DFT results

Compound  Symmetry  Case  Method  Remark  Result
UPt(11-20) surface  R-3m  4.3 Å thick film  DFT-HSE06  -  density of states within about 0.2 eV of the Fermi level 0.685 states/eV per atom; spin polarisation near the Fermi level -6.89 %; largest spin moment on one atom 2.141 μB
LaPt2PdSi2(11-20) surface  P-3m1  10.5 Å thick film  DFT-HSE06  -  density of states within about 0.2 eV of the Fermi level 0.342 states/eV per atom
Ti4MoIr5  P4/mmm  (110) surface, 4.0 Å film  DFT-PBEsol  doubtful  density of states within about 0.2 eV of the Fermi level 0.902 states/eV per atom
Ti7Co6  R-3m  (10-11) surface, 12.5 Å film  DFT-HSE06  -  density of states within about 0.2 eV of the Fermi level 0.656 states/eV per atom
C14 Laves phase BaMg2(10-10) surface  -  5.7 Å thick film  DFT-PBEsol  -  density of states within about 0.2 eV of the Fermi level 1.082 states/eV per atom
ZrPo(10-10) surface  P6_3/mmc  6.5 Å thick film  r2SCAN+SOC  doubtful  density of states within about 0.2 eV of the Fermi level 0.351 states/eV per atom
ScZrTi2P2(100) surface  I4mm  3.7 Å thick film  DFT-r2SCAN  -  density of states within about 0.2 eV of the Fermi level 1.575 states/eV per atom
IrZn8  -  (100) film, about 8 Å thick ({110} on the underlying cubic axes), with Ag for the outermost Zn  DFT-r2SCAN  -  density of states within about 0.2 eV of the Fermi level 0.322 states/eV per atom
YAu(100) surface  Cmcm  5.5 Å thick film  DFT-HSE06  -  density of states within about 0.2 eV of the Fermi level 0.405 states/eV per atom
Mg2Zn2Al  -  film, in (100) orientation,, slab thickness of about 13 Å, indexed in the ordered cell, Mg atoms nearest the surface replaced with Pb  DFT-PBEsol  doubtful  density of states within about 0.2 eV of the Fermi level 0.408 states/eV per atom
Ta2NbRu3(110) surface  P4/mmm  4.3 Å thick film  DFT-r2SCAN  doubtful  density of states within about 0.2 eV of the Fermi level 1.140 states/eV per atom
VRh(100) surface  Cmmm  14.4 Å thick film  BEEF-vdW  -  density of states within about 0.2 eV of the Fermi level 1.219 states/eV per atom
TiW8  I4/mmm  -  DFT-PBEsol  -  density of states within about 0.2 eV of the Fermi level 0.355 states/eV per atom
RuCoGa2(110) surface  Fm-3m  4.1 Å thick film  DFT-r2SCAN  -  density of states within about 0.2 eV of the Fermi level 0.570 states/eV per atom; spin polarisation near the Fermi level -31.40 %; largest spin moment on one atom 1.846 μB
CaZr4Zn5(101) surface  P4/mmm  13.2 Å thick film  DFT-PBEsol  -  density of states within about 0.2 eV of the Fermi level 0.863 states/eV per atom
CaMg3(10-11) surface  P6_3/mmc  7.9 Å thick film  HISS  -  density of states within about 0.2 eV of the Fermi level 0.627 states/eV per atom
WCoPt2  I4/mmm  -  r2SCAN+rVV10  -  density of states within about 0.2 eV of the Fermi level 1.048 states/eV per atom; mean Fermi velocity 2.712 10⁵ m/s; spin polarisation near the Fermi level -43.64 %; largest spin moment on one atom 1.678 μB
BaMnFeP2  I-4m2  (100) surface, 5.7 Å film  DFT-HSE06  -  density of states within about 0.2 eV of the Fermi level 0.195 states/eV per atom; spin polarisation near the Fermi level 45.41 %; largest spin moment on one atom 3.722 μB
NiZnAl4(110) surface  I4_1/amd  10.2 Å thick film  DFT-r2SCAN  -  density of states within about 0.2 eV of the Fermi level 0.390 states/eV per atom
RuRh4Pt4(100) surface  I4/mmm  8.2 Å thick film  DFT-PBEsol  -  density of states within about 0.2 eV of the Fermi level 1.525 states/eV per atom
TiTa2NbC4(110) surface  P4/mmm  4.4 Å thick film  DFT-r2SCAN  -  density of states within about 0.2 eV of the Fermi level 0.381 states/eV per atom
Sb4Se3Te3(010) surface  Immm  6.0 Å thick film  DFT (LDA)  doubtful  density of states within about 0.2 eV of the Fermi level 0.745 states/eV per atom
Pt2Cu3  P4_2/m  -  DFT-HSE06  -  density of states within about 0.2 eV of the Fermi level 0.321 states/eV per atom
Ca5Mg(11-20) surface  P-6m2  7.6 Å thick film  MVS  doubtful  density of states within about 0.2 eV of the Fermi level 1.043 states/eV per atom